| Crystal | System | Theory | Remark | Separation of the rhodium atom from its closest neighbor [Å] |
|---|---|---|---|---|
| single interstitial Rh atom in a-As$_2$Se$_3$ | for q = 0, averaged over cells with only the lowest-energy site of each counted | r²SCAN | this method missed its lab check; a learned potential made the glass; the guest binds to a flaw of the glass in some cells | 2.36 |